Simulation summary

formula	space group	system	theory	remark	result
ZrNiSi	I4/mmm	(001) surface, 19.4 Å film	vdW-DF-C09	-	work function Φ 2.56 eV
tantalum disilicide	P3₁12, no. 151	Bi dopant on a Ta site, 1/9 substitution	r²SCAN	-	energy of substitution 6.82 eV
Co3Si	Cmcm	-	HSE	doubtful: the cells may be in different spin or electronic states, so their differences needn't come from the stated change	net spin moment 1.05 μB per atom
La2Ir2Al3	C2/m	-	HSE	-	bulk modulus B0 105 GPa
ordered CdSe₀.₆₂₅Te₀.₃₇₅	P3m1, no. 156	neutral missing Cd atom (site 2 of 8), 48-atom supercell, referenced to the pure elements	GGA-PBEsol	-	formation energy E_f 2.06 eV
ordered Mg₀.₆Hg₀.₄Se	I4̄m2, no. 119	Sb dopant on a Se site (next to 4 Hg), 1/25 substitution	HSE	doubtful: a missing or small moment may come from starting with too little spin, or none	calculated widest DOS gap near the Fermi level EF 1.103 eV; calculated HOMO-LUMO gap 0.000 eV
CdZn3S2Se2	P-4m2	-	r²SCANh	-	calculated widest DOS gap near the Fermi level EF 2.423 eV; calculated HOMO-LUMO gap 2.423 eV
FeY₂C₂	C2/m, no. 12	(001) face, t_film = 11.3 Å	PBEsol+DMFT	-	highest long-lived on-site d-electron moment in the paramagnetic (PM) phase 0.679 μ_B; largest instantaneous d-electron local moment 1.814 μ_B; ratio of the quasiparticle effective mass to the band mass 1.502
Ag₂Au₁₀La	P1̄, no. 2	neutral missing Ag atom (site 2 of 2), 26-atom supercell, referenced to the pure elements	PET-MAD-S 1.6 (machine-learned potential)	-	formation energy E_f 0.54 eV
Rb₄TeSSe₄	Cm, no. 8	-	r²SCAN	-	CBM effective mass 0.52 m_0
Y2InP	R-3m	neutral P vacancy, 28-atom cell	LDA	-	density of electronic states g(E) within roughly 0.4 eV on either side of the Fermi level 0.589 states/eV per atom
V2Sn	I4/mmm	(101) surface, 15.2 Å film	GGA-PBEsol	-	work function Φ 3.54 eV
AlZnMg₆	P3m1, no. 156	-	r²SCAN	-	lattice constant a 6.162 Å; lattice parameter c 4.900 Å
ZnTa₈	I4/mmm, no. 139	(100) face, t_film = 9.6 Å	GGA-PBEsol	-	surface energy 3.04 J/m^2
MnFeSi	P3m1	neutral Mn vacancy (8-fold site), 36-atom cell, from the pure elements	optPBE-vdW	not the ground state; doubtful: it includes the strain energy of another functional's geometry	formation energy E_f 1.22 eV
Al₄RhLa₂Ge₂	I4/mmm, no. 139	-	GGA-PBEsol	-	heat of formation -0.78 eV per atom